Simulation summary

At the r2SCAN+rVV10//rev-vdW-DF2 level, Al(CH3)2Br* → Al(CH3)2* + Br* on Mo(321) (remark: this method puts whole depositions too far uphill) shows a reaction energy E_rxn, non-interacting separate adsorbates of -0.69 eV.
According to r2SCAN+rVV10//rev-vdW-DF2, cyclo[C(CH)CHCHCHCH]* + O* → cyclo[C(C)CHCHCHCH]* + OH* on Ir(111) (remark: not checked against measurements) has a reaction energy E_rxn, non-interacting separate adsorbates of 0.25 eV.